monoclinic Ta3LuO9 [No. 11]
functional: r²SCAN for the defects, against the other code's G0W0 band edges
p-type doping limit above G0W0's valence-band top: 2.48 eV
n-type doping limit below G0W0's conduction-band bottom: 0.54 eV